First-principles data

With DFT (r2SCAN), we obtain for Ge2 Hf3 Ni3 Si1 in P-62m, hexagonal ((10-10) biaxial strain, ε = +3.6%) a cell length c of 3.912 Å, a density of 10.60 g/cm^3, a ⟨d_NN⟩ of 2.515 Å, a shortest Ni–neighbor distance in the first coordination shell of 2.408 Å, a longest Ni bond length in the first coordination shell of 3.117 Å and an out-of-plane strain normal to (10-10) of -3.382 %.

With DFT (r2SCAN), we obtain for C2 Ga1 Nb4 in R-3m, rhombohedral (ε_[11-20] = -2%, uniaxial) a cell length c of 35.56 Å, a density of 7.756 g/cm^3, a ⟨d_NN⟩ of 2.268 Å, a shortest Ga–neighbor distance in the first coordination shell of 2.842 Å, a longest Ga bond length in the first coordination shell of 3.136 Å and an average Poisson strain of 0.570 %.

Calculations on Mo8 Nb1 Ta1 in P4/m, tetragonal ((100) biaxial strain, ε = -0.5%) with DFT (r2SCAN) yield a cell length c of 3.158 Å, a density of 10.80 g/cm^3, a ⟨d_NN⟩ of 2.728 Å, a shortest Ta–neighbor distance in the first coordination shell of 2.763 Å, a longest Ta bond length in the first coordination shell of 2.778 Å and an out-of-plane strain normal to (100) of 0.465 %.

Calculations on lead(II) oxide (PbO) in Amm2, orthorhombic with DFT (r2SCAN) (remark: doubtful) yield a cell length c of 8.328 Å.

Calculations on Al3 Ga1 Mg2 O8 in R3m, rhombohedral ((10-10) biaxial strain, ε = +2.4%) with hybrid DFT (HSE06) yield a cell length c of 14.49 Å, a density of 3.935 g/cm^3, a ⟨d_NN⟩ of 1.897 Å, a shortest Mg–neighbor distance in the first coordination shell of 1.932 Å, a longest Mg bond length in the first coordination shell of 2.077 Å and an out-of-plane strain normal to (10-10) of -1.471 %.

Calculations on CoPt2Ni9 in P4/mmm (-0.8% uniaxial strain along [100]) with DFT (r2SCAN) yield a cell length c of 10.66 Å, a density of 11.80 g/cm^3, a ⟨d_NN⟩ of 2.488 Å, a shortest Pt–neighbor distance in the first coordination shell of 2.540 Å, a longest Pt bond length in the first coordination shell of 2.582 Å and an average Poisson strain of 0.302 %.

Calculations on Ga2 S1 Sb2 Se5 in P-3m1, trigonal with r2SCAN+D3(BJ) (remark: doubtful) yield a cell length c of 18.82 Å.

With DFT (r2SCAN), we obtain for Mo1 Ru2 Ti1 in P4/mmm, tetragonal ((100) biaxial strain, ε = +0.8%) a cell length c of 6.600 Å, a density of 9.772 g/cm^3, a ⟨d_NN⟩ of 2.646 Å, a shortest Ti–neighbor distance in the first coordination shell of 2.611 Å, a longest Ti bond length in the first coordination shell of 2.611 Å and an out-of-plane strain normal to (100) of -0.604 %.

Calculations on arsenic trioxide (As2O3) in R3m, rhombohedral (ε_[1-100] = -2%, uniaxial) with HSE06+D3 (remark: doubtful: two programs disagree under rVV10) yield a cell length c of 11.45 Å.

Calculations on Al1 Ga7 Se5 Te3 in P3m1, trigonal ((0001) biaxial strain, ε = +0.75%) with r2SCAN+D3(BJ) (remark: doubtful) yield a cell length c of 32.67 Å.

Experiment gives unstrained Mo2B (CuAl2 type, I4/mcm) a = 5.547, c = 4.74 Å. Experiment gives unstrained Mo2B (tetragonal, I4/mcm) a density of 9.26 g/cm³. With DFT (r2SCAN), we obtain for tetragonal dimolybdenum boride in I4/mcm, tetragonal ((100) biaxial strain, ε = -1.5%) a cell length c of 4.686 Å, a density of 9.370 g/cm^3, a ⟨d_NN⟩ of 2.353 Å, a shortest Mo–neighbor distance in the first coordination shell of 2.357 Å, a longest Mo bond length in the first coordination shell of 3.023 Å and an out-of-plane strain normal to (100) of 1.296 %.

With DFT (r2SCAN), we obtain for Ga8 Hf1 Mn3 in P3m1, trigonal a cell length c of 8.243 Å, a density of 7.694 g/cm^3, a ⟨d_NN⟩ of 2.664 Å and a shortest Mn–neighbor distance in the first coordination shell of 2.938 Å.